DFT results

- Pd1 Pt1 Sn8 (No. 21), +1.5% uniaxial strain along [100]: PET-MAD-S 1.6 (machine-learned potential) strain energy E$_{s}$ 1.171 meV atom⁻¹, uniaxial normal stress (compression negative) 1.025 GPa
- β-NiZn (No. 221), -3.6% uniaxial strain along [001]: DFT (PBE) (remark: doubtful) strain energy E$_{s}$ -0.511 meV atom⁻¹, uniaxial normal stress (compression negative) 0.047 GPa
- Hf1 O6 Sr2 Ti1 (No. 38), -4.5% uniaxial strain along [010], other dimensions held: MACE-MPA-0 (machine-learned potential) strain energy E$_{s}$ 24.25 meV atom⁻¹, uniaxial normal stress (compression negative) -13.61 GPa
- Hf3 O8 Zr1 (No. 38), +2% uniaxial strain along [001]: DFT (PBEsol) strain energy E$_{s}$ 3.731 meV atom⁻¹, uniaxial normal stress (compression negative) 5.677 GPa